Computed values

Compound  System  Functional  Remark  Result
adsorbed manganese cluster of 4 atoms on clean TiC(100)  lowest-energy flat-lying configuration  r²SCAN+rVV10  -  minimum Mn-Mn interatomic distance in the cluster 2.55 Å; closest contact with a surface C atom 1.96 Å; total Bader charge of the cluster 1.17 e; Hirshfeld-partitioned net spin moment on the supported cluster 1.2 Bohr magnetons; adhesion energy of the cluster to the support, without cluster relaxation energy (positive = attractive) 7.74 eV
adsorbed manganese cluster of 4 atoms on clean NiAl(110)  most favorable stacked or standing-up configuration  r²SCAN+rVV10  -  minimum Mn-Mn interatomic distance in the cluster 2.60 Å; closest contact with a surface Ni atom 2.41 Å; total Bader charge of the cluster 0.91 e; Hirshfeld-partitioned net spin moment on the supported cluster 0.5 Bohr magnetons; adhesion energy of the cluster to the support, without cluster relaxation energy (positive = attractive) 7.17 eV
a 6-atom Mn cluster on Ir(111)  lowest flat-lying form  r²SCAN+rVV10  -  minimum Mn-Mn interatomic distance in the cluster 2.78 Å; closest contact with a surface Ir atom 2.50 Å; total Bader charge of the cluster 3.33 e; Hirshfeld-partitioned net spin moment on the supported cluster 0.1 Bohr magnetons; adhesion energy of the cluster to the support, without cluster relaxation energy (positive = attractive) 18.04 eV
2-atom Mn cluster on the hydroxylated m-HfO2 (-111) surface, with terminal and bridging OH coverages of 2.3 and 2.3 nm⁻²  most favorable stacked or standing-up configuration  r²SCAN+rVV10  its magnetic state differs between methods  minimum Mn-Mn interatomic distance in the cluster 2.91 Å; closest contact with a surface H atom 2.18 Å; total Bader charge of the cluster 0.41 e; Hirshfeld-partitioned net spin moment on the supported cluster 10.2 Bohr magnetons; adhesion energy of the cluster to the support, without cluster relaxation energy (positive = attractive) 1.21 eV